First-principles data

With r2SCAN+rVV10, we obtain for hexagonal AlAs$_4$Na$_3$Sr$_3$ (P6$_3$mc, hexagonal) a formation energy of -1.05 eV per atom. With r2SCAN+U, we obtain for monoclinic La$_5$O$_{15}$Ti$_4$ (P2$_1$/c, monoclinic) a formation energy of -3.62 eV per atom. Calculations on hexagonal PuSi$_2$ (P6/mmm, hexagonal) with DFT (r2SCAN) yield a formation energy of -0.61 eV per atom. With r2SCAN+rVV10, we obtain for trigonal Cs$_3$HI$_2$ (P$\bar{3}$m1, trigonal) a formation energy of -1.24 eV per atom. With DFT (r2SCAN), we obtain for tetragonal GaIr$_2$V (I4/mmm, tetragonal) a formation energy of -0.55 eV per atom. With r2SCAN+U, we obtain for tetragonal CuF$_6$MgPd (P4$_2$nm, tetragonal) a formation energy of -2.35 eV per atom. With r2SCAN+U+rVV10, we obtain for monoclinic Cl$_6$In$_2$MnTl$_2$ (C2/m, monoclinic) a formation energy of -1.17 eV per atom. With r2SCAN+U, we obtain for KMnO₄Rb (No. 62) a formation energy of -1.69 eV per atom. With r2SCAN+rVV10, we obtain for monoclinic O$_3$PdTe (C2/m, monoclinic) a formation energy of -0.84 eV per atom. With DFT (r2SCAN), we obtain for hexagonal B$_4$CrV (P6/mmm, hexagonal) a formation energy of -0.56 eV per atom. Calculations on monoclinic ordered CoAs$_{0.5}$P$_{0.5}$ (P2$_1$/m, monoclinic) with DFT (r2SCAN) yield a formation energy of -0.34 eV per atom. With r2SCAN+rVV10, we obtain for KBr2Cl4 (I-42d) a formation energy of -0.70 eV per atom. Calculations on MgTiPt2Bi2 (I-42d) with DFT (r2SCAN) yield a formation energy of -0.64 eV per atom. With DFT (r2SCAN), we obtain for cubic CaNi$_6$Y$_{12}$ (Im$\bar{3}$, cubic) a formation energy of -0.19 eV per atom. Calculations on monoclinic EuGeOsSi (P2$_1$/m, monoclinic) with DFT (r2SCAN) yield a formation energy of -0.66 eV per atom. With r2SCAN+rVV10, we obtain for TaNi2Sb2 (Pnma) a formation energy of -0.21 eV per atom. With r2SCAN+rVV10, we obtain for Ba2LaGaSe5 (P-1) a formation energy of -1.96 eV per atom. Calculations on orthorhombic BaBiSn$_4$ (Immm, orthorhombic) with DFT (r2SCAN) yield a formation energy of -0.30 eV per atom. With DFT (r2SCAN), we obtain for La8C8Cl5 (P21/c) a formation energy of -1.26 eV per atom. With DFT (r2SCAN), we obtain for trigonal Ti$_2$W$_7$ (P$\bar{3}$m1, trigonal) a formation energy of -0.07 eV per atom. With DFT (r2SCAN), we obtain for orthorhombic CaOSeZn (Pca2$_1$, orthorhombic) a formation energy of -1.92 eV per atom. With DFT (r2SCAN), we obtain for tetragonal Ge$_2$ZnZr (P4/nmm, tetragonal) a formation energy of -0.47 eV per atom. Calculations on orthorhombic Al$_{10}$Co$_2$Y (Cmcm, orthorhombic) with DFT (r2SCAN) yield a formation energy of -0.37 eV per atom. Calculations on monoclinic Na$_3$NpS$_6$Sc$_2$ (C2/m, monoclinic) with DFT (r2SCAN) yield a formation energy of -1.97 eV per atom. With DFT (r2SCAN), we obtain for rhombohedral CuRh$_3$Sr$_2$ (R$\bar{3}$m, rhombohedral) a formation energy of -0.25 eV per atom. With DFT (r2SCAN), we obtain for ZrNb2 (I4/mmm) a formation energy of 0.06 eV per atom. Calculations on RbAgZnSe2 (Cmme) with r2SCAN+rVV10 yield a formation energy of -0.82 eV per atom. Calculations on Ag4MgF7 (C2/m) with DFT (r2SCAN) yield a formation energy of -1.83 eV per atom. Calculations on tetragonal CaMgSrZn (P4mm, tetragonal) with DFT (r2SCAN) yield a formation energy of -0.12 eV per atom. With DFT (r2SCAN), we obtain for Pr2B5 (C2/c) a formation energy of -0.55 eV per atom. Calculations on rhombohedral Ce$_3$CrK$_3$S$_8$ (R$\bar{3}$m, rhombohedral) with r2SCAN+rVV10 yield a formation energy of -1.84 eV per atom. Calculations on tetragonal Au$_2$CaSi$_2$ (P4/nmm, tetragonal) with DFT (r2SCAN) yield a formation energy of -0.47 eV per atom.